Simulation summary

DFT-PBEsol gives Pt2 Y1 Zn1 [I4/mmm] a stiffness matrix element C13 of 129.3 GPa, a stiffness matrix element C33 of 221.0 GPa, a stiffness matrix element C44 of 52.19 GPa, an orientationally averaged unscreened plasma frequency of 5.315 eV, a ħω_p,ab of 3.971 eV and a Drude ħω_p (c-axis component) of 7.295 eV.
DFT-PBEsol predicts that Ag2 Se2 Sr1 [P-3m1] has a stiffness matrix element C13 of 39.42 GPa, a stiffness matrix element C33 of 85.89 GPa, a stiffness matrix element C44 of 10.60 GPa, a Poisson's ratio (Hill) of 0.362, a speed of sound (longitudinal, polycrystalline) of 3.523 km s⁻¹ and a vt (polycrystal) of 1.640 km s⁻¹.
DFT-PBEsol predicts that Bi1 Mg4 P2 Rb1 [R-3m] has a stiffness matrix element C13 of 15.76 GPa, a stiffness matrix element C33 of 55.30 GPa, a stiffness matrix element C44 of 22.71 GPa, a Poisson's ratio (Hill) of 0.233, a speed of sound (longitudinal, polycrystalline) of 4.354 km s⁻¹ and a vt (polycrystal) of 2.567 km s⁻¹.
DFT-r2SCAN predicts that As1 Ga5 Sb4 [I-4m2] has a stiffness matrix element C13 of 40.01 GPa, a stiffness matrix element C33 of 90.79 GPa, a stiffness matrix element C44 of 43.91 GPa, a Poisson's ratio (Hill) of 0.241, an empirically predicted hardness HV of 5.417 GPa and a speed of sound (longitudinal, polycrystalline) of 4.379 km s⁻¹.
DFT-PBEsol predicts that Be2 Cd2 Hg1 Te5 [R3m] has a stiffness matrix element C13 of 30.38 GPa, a stiffness matrix element C33 of 100.9 GPa, a stiffness matrix element C44 of 16.19 GPa, a Poisson's ratio (Hill) of 0.320, a speed of sound (longitudinal, polycrystalline) of 3.382 km s⁻¹ and a vt (polycrystal) of 1.740 km s⁻¹.
DFT-HSE06 predicts that Ca3 Eu1 Zn2 [P4mm] has a stiffness matrix element C13 of 15.98 GPa, a stiffness matrix element C33 of 35.17 GPa, a stiffness matrix element C44 of 17.58 GPa, a maximum site-projected spin moment of 7.069 μB, a Poisson's ratio (Hill) of 0.227 and a speed of sound (longitudinal, polycrystalline) of 3.538 km s⁻¹.
DFT-PBEsol predicts that Al3 In1 P3 Sb1 [P3m1] has a stiffness matrix element C13 of 37.79 GPa, a stiffness matrix element C33 of 144.2 GPa, a stiffness matrix element C44 of 28.28 GPa, a Poisson's ratio (Hill) of 0.286, an empirically predicted hardness HV of 5.327 GPa and a speed of sound (longitudinal, polycrystalline) of 5.713 km s⁻¹.
BEEF-vdW predicts that Nb1 Pt1 [P4/mmm] has a stiffness matrix element C13 of 158.3 GPa, a stiffness matrix element C33 of 377.5 GPa, a stiffness matrix element C44 of 146.9 GPa, a Poisson's ratio (Hill) of 0.287, a speed of sound (longitudinal, polycrystalline) of 5.034 km s⁻¹ and a vt (polycrystal) of 2.751 km s⁻¹.